formula  symmetry  system  method  remark  result
Ba5AgZn4  P4/mmm  -  PBEsol  without LO-TO splitting  top optical phonon 106 cm-1
CaRuIrSi2  I-4m2  -  r2SCAN  -  volume 17 Å³/atom
Au6Ag2In  C2/m  (001) surface plane, film thickness 8.2 Å  r2SCAN  -  mean distance to the nearest neighbour 2.778 Å; distance between the film's outermost nuclei 6.850 Å; shortest distance between two atoms 2.758 Å
orthorhombic MnAl6  -  Ga_Mn, 1 of 4 replaced  AM05  doubtful: it includes the strain energy of another functional's geometry  substitution energy 2.4 eV
PtZn3  Pm-3m  neutral v_Zn, supercell of 32 atoms  r2SCAN  -  density of states within about 0.4 eV of the Fermi level 0.295 states/eV per atom
Sc2PtPd  -  (110) film, about 9 Å thick, with Ni for the outermost Pd  r2SCAN  -  calculated band gap 0.0 eV
SnGeC2  Amm2  -  revTPSS  doubtful: it includes the strain energy of another functional's geometry  energy of mixing from GeC and SnC in the Cmmm structure 40.85 meV/atom
Sr2CuSi2O7  P-421m  -  HSE06  -  net moment 0.1 μB/atom